DFT results

In2Ga2PAs3 (space group Pm, no. 6), neutral In vacancy (VIn) (site 3 of 4), 32-atom cell, from the pure elements | r²SCAN (remark: doubtful) | formation energy: 3.67 eV
Sr2AuAg3Al4 (space group P-4m2, no. 115), neutral Ag antisite on the Al site (AgAl) (site 2 of 3), 30-atom cell | PBEsol | density of states within about 0.4 eV of the Fermi level: 0.497 states/eV per atom
SrZn2InGa(100) surface (space group I4mm, no. 107), 4.4 Å film | PET-OMat-S (machine-learned potential) | surface energy: 0.66 J/m²
PbPoMnO6 (space group P312, no. 149), neutral native O interstitial (O_{i}), 27-atom cell | TM (remark: doubtful) | calculated gap between filled and empty levels: 0.089 eV
Pd2Cu7 (space group P-31m, no. 162) | r²SCAN+SOC | density of states within about 0.2 eV of the Fermi level: 0.345 states/eV per atom
CaNiSi2(001) surface (space group Cmcm, no. 63), 7.8 Å film | LDA | work function: 4.26 eV
V3AsN(110) surface (space group Cmcm, no. 63), 8.8 Å film | HSE06 (remark: doubtful: it includes the strain energy of another functional's geometry) | surface energy: 1.91 J/m²
triclinic La2W2O9 | r²SCAN | formation energy: -3.03 eV per atom; vs measured: formation enthalpy -3707 kJ/mol
Si3GeS4 (space group Cm, no. 8) | r²SCAN+D3(BJ) (remark: doubtful: the gap is so narrow that the bands may be inverted) | hole mass (harmonic mean over directions): 0.229 m_e
Ti3Nb2Ru5(101) surface (space group P4/mmm, no. 123), 9.0 Å film | r²SCAN+SOC | work function: 3.92 eV
FePt5 (space group P4/mmm, no. 123) | SCAN+rVV10 | magnetic moment: 0.63 μB per atom
BeCd3S2Te2(11-20) surface (space group R3m, no. 160), 4.2 Å film | HSE12 | calculated band gap: 3.46 eV
CdHg4SSe4 (space group Imm2), (010) surface, 8.6 Å film | PBEsol | calculated band gap: 0.66 eV
trigonal BaSi2 (space group P-3m1), Sc substituting for Ba, 16.7% Sc | HISS | density of states within about 0.4 eV of the Fermi level: 0.184 states/eV per atom
V4InAlC2 (space group P-6m2) | LDA | density of states within about 0.4 eV of the Fermi level: 0.621 states/eV per atom
PtS (space group P42/mmc), neutral Pt interstitial, under +1.5% of biaxial strain in the (001) plane, 32-atom cell, Pt-rich | r²SCAN (remark: doubtful: it includes the strain energy of another functional's geometry) | formation energy: 3.44 eV
Zr6AlAs2(10-10) surface (space group P-62m, no. 189), 12.7 Å film | HSE06 | calculated band gap: 0.00 eV
RbKCdSi (space group Amm2) | r²SCAN | elastic Debye temperature: 167.8 K
GdCu2Si2(100) surface (space group I4/mmm, no. 139), 4.0 Å film | TM (remark: doubtful) | density of states within about 0.2 eV of the Fermi level: 0.432 states/eV per atom
RuOsTe4 (space group P2/m, no. 10) | PBEsol | volume: 22.6 Å³ per atom
Zr2BTe (space group P6_3/mmc, no. 194), neutral Zr vacancy (VZr), 32-atom cell, from the pure elements | HSE06 (remark: doubtful: it includes the strain energy of another functional's geometry) | formation energy: 5.76 eV
In2AlAsSb2(100) surface (space group I-4m2, no. 119), 4.4 Å film | HSE06 | surface energy: 0.42 J/m²
MoSi (space group P4/nmm, no. 129), neutral Mo vacancy (VMo), 32-atom cell, Mo-rich | r²SCAN | formation energy: 3.49 eV
Co2Cu3Al2(11-20) surface (space group R3m, no. 160), 3.9 Å film | r²SCAN | mean distance to the nearest neighbour: 2.426 Å | distance between the film's outermost nuclei: 2.938 Å | shortest distance between two atoms: 2.206 Å
Au6Ag5Sn (space group C2/m), (010) surface, 4.4 Å film | HSE06 | calculated band gap: 0.00 eV
D022 VPt3 (space group I4/mmm, no. 139), Pt-site Au (Au_{Pt}) (site 1 of 2), 1 in 24 | r²SCAN+rVV10 | substitution energy: 0.48 eV
Ge3SiC (space group Cm, no. 8), Si-site Al (AlSi) (next to 1 C), 25% Al | r²SCAN | density of states within about 0.4 eV of the Fermi level: 0.086 states/eV per atom
ZrAu(100) surface (space group P4/nmm, no. 129), 12.3 Å film | r²SCAN | density of states within about 0.2 eV of the Fermi level: 0.659 states/eV per atom
V3CoNi2Si3(11-20) surface (space group P3m1, no. 156), 7.4 Å film | r²SCAN | work function: 4.18 eV
Ba2La4Sb3O2 (space group I4/mmm, no. 139) | r²SCAN | density of states within about 0.4 eV of the Fermi level: 0.429 states/eV per atom
Sc3InAl2N6 (space group C2/m), neutral Al vacancy, 36-atom cell, from the pure elements | PBEsol | formation energy: 7.58 eV
Pb6SnS7 (space group Immm), neutral Cu interstitial, 28-atom cell | r²SCAN | largest shift of a host atom: 0.731 Å